RbAuSe (Cmcm), V(Au) center, growth conditions most conducive to defect formation | r2SCAN+rVV10 with HSE06 band edges | energy of defect formation with the Fermi level at the gap centre 0.15 eV
MgGeAs2 (I-42d), V(Ge) center, growth conditions most conducive to defect formation | r2SCAN with HSE06 band edges (remark: further charges may be stable) | energy of defect formation with the Fermi level at the gap centre 1.92 eV
Dy3CuGeSe7 (P6_3), Al(Ge) center, growth conditions most conducive to defect formation | r2SCAN with HSE06 band edges (remark: further charges may be stable) | energy of defect formation with the Fermi level at the gap centre 0.23 eV
Y3BiO7 (P-1), O vacancy, site 2i at 0.45 0.36 0.66, in equilibrium with the phases into which the crystal would decompose | r2SCAN with HSE06 band edges (remark: further charges may be stable) | energy of defect formation with the Fermi level at the gap centre 0.64 eV
Y4GeTe4 (C2/m), Ge(Te) center, 4i site at (0.19, 0, 0.8), under the growth conditions most favorable for the defect | r2SCAN+rVV10 with HSE06 band edges (remark: further charges may be stable) | energy of defect formation with the Fermi level at the gap centre 1.82 eV
2H-SnS2 (P-3m1), Al on Sn's site, in the growth that favours it most | r2SCAN+rVV10 with HSE06 band edges | energy of defect formation with the Fermi level at the gap centre 0.71 eV
KHfS2F (P2_1/m), V(S) center, 2e (0.66, 0.25, 0.37), under optimal growth conditions for forming this defect | r2SCAN with HSE06 band edges (remark: further charges may be stable) | energy of defect formation with the Fermi level at the gap centre 0.10 eV
CdAl4As4Se (R3m), As(Se) center, growth conditions most conducive to defect formation | r2SCAN with HSE06 band edges (remark: further charges may be stable) | energy of defect formation with the Fermi level at the gap centre 0.38 eV